crystal & space group & theory & formation energy per atom [eV/atom] \\
\hline
TiIn$_2$Ge & P2$_1$/c & r²SCAN & -0.30 \\
Cu4Bi2O & Cmcm & r2SCAN+rVV10 & -0.18 \\